{"compound": "cubic FeBe4Si", "space_group": "F-43m", "method": "AM05", "E_form [eV/atom]": -0.31}
{"compound": "cubic C4H12Br4FeP", "space_group": "F-43m", "system": "external pressure of 1 GPa", "method": "LDA", "largest local magnetic moment (spin contribution) [Bohr magnetons]": 3.553}
{"compound": "tetragonal AgMnSrP", "space_group": "P4/nmm", "method": "PBEsol", "E_form [eV/atom]": -0.58}
{"compound": "MnGe3SSe3", "space_group": "Cm", "method": "PBEsol+U", "remark": "not the ground state", "net spin moment [μ_B/atom]": 0.62}
{"compound": "monoclinic H2VO3", "space_group": "C2/c", "system": "spin-unpolarized", "method": "r2SCAN+D3(BJ)", "remark": "doubtful", "volume [A^3/atom]": 7.9}
{"compound": "Ga4AlN2As3", "space_group": "R3m", "system": "at 5 GPa", "method": "r2SCAN+rVV10", "computed energy band gap [eV]": 0.00}
{"compound": "CuHg2InSe4", "space_group": "Cm", "method": "LDA", "remark": "doubtful: it includes the strain energy of another functional's geometry", "E_form [eV/atom]": -0.24}
{"compound": "orthorhombic IrCo3", "space_group": "Immm", "method": "PBEsol", "E_form [eV/atom]": 0.17}
{"compound": "HfZrCo2Pt2Zn2", "space_group": "P-4m2", "method": "PBEsol", "E_form [eV/atom]": -0.56}
{"compound": "LiIrS2", "space_group": "P-3m1", "method": "TM", "E_form [eV/atom]": -0.79}
{"compound": "B6PAs3Sb2", "space_group": "P3m1", "method": "GAM", "remark": "without LO-TO splitting", "highest Γ-point phonon frequency [cm^-1]": 776}
{"compound": "monoclinic SbIn3Te6", "space_group": "P21/m", "method": "r2SCAN", "volume [A^3/atom]": 35.9}
{"compound": "rhombohedral Hg2Zn2S3Te", "space_group": "R3m", "method": "PET-MAD-S 1.6 (machine-learned potential)", "E_form [eV/atom]": -0.48}
{"compound": "Ag4Co3IrTe8", "space_group": "R-3m", "system": "-2% biaxial strain in the (0001) plane", "method": "r2SCAN+SOC", "density of electronic states g(E) within roughly 0.4 eV on either side of the Fermi level [states/eV per atom]": 0.346}
{"compound": "tetragonal GaZn7Ba2", "space_group": "P-4m2", "method": "PET-OMat-S (machine-learned potential)", "E_form [eV/atom]": -0.22}
{"compound": "tetragonal Sn2CdSe3", "space_group": "I4/mmm", "method": "PBEsol", "computed energy band gap [eV]": 0.00}